First-principles data

amorphous HfO$_2$ surface bearing 6.7 OH groups per nm², reaction C8H17S* + H* → OctSH at a full inhibitor layer of 1-octanethiol (bound by OctSH + OH* → C8H17S* + H2O; 4.2 per nm²), cell footprint 1.19 nm² by r2SCAN+rVV10 (remark: one patch of a glass that a learned potential made) -> H-S distance at the transition state (a bond that the reaction forms) 1.67 Å, O-H distance at the transition state (a bond that the reaction breaks) 1.26 Å, S-Hf distance at the transition state (a bond that the reaction breaks) 2.73 Å, lower bound on the transition state's imaginary frequency 1071 cm-1, zero-point correction to the activation barrier -0.14 eV